Computed values

Within DFT (r2SCAN), the (1 0 0) surface of SrCa$_{7}$Zn$_{8}$O$_{16}$ in Cm is found to have a surface energy of 1.05 J/m2. Within DFT (r2SCAN), the (101) surface of Cu2ZnSiTe2Se2 in C2 is found to have a surface energy of 0.40 J/m2. Within DFT (r2SCAN), the (1 5 0) surface of YAlC in Cmcm is found to have a surface energy of 1.36 J/m2. The (101) surface of Y3Se2 in Pnma was studied in DFT (r2SCAN), where its surface energy equals 0.85 J/m2.